Within optB88-vdW, a neutral $\mathrm{S_{Hf}}$ center in Hf$_{2}$NbS$_{10}$Zr$_{2}$ (space group P-3m1, no. 164) (45-atom cell, from the pure elements) (remark: doubtful: it includes the strain energy of another functional's geometry) is found to have a formation enthalpy of 6.7 eV. Within SevenNet-l3i5 (machine-learned potential), a neutral $\mathrm{V_{Ge}}$ center (9-fold site) in BaGe$_{4}$Rh$_{6}$ (space group P-6m2, no. 187) (33-atom cell, from the pure elements) is found to have a formation enthalpy of 3.4 eV. A neutral Al vacancy in Ti3Al (space group I4/mmm) (36-atom cell, Ti-rich) was studied in PET-OMAD-S (machine-learned potential), where its formation enthalpy equals 2.1 eV. A neutral $\mathrm{V_{O}}$ center in O$_{12}$Sr$_{3}$Ta$_{4}$ (space group Im-3, no. 204) (38-atom cell, from the pure elements) was studied in HSE06 (remark: doubtful: it includes the strain energy of another functional's geometry), where its formation enthalpy equals 6.7 eV.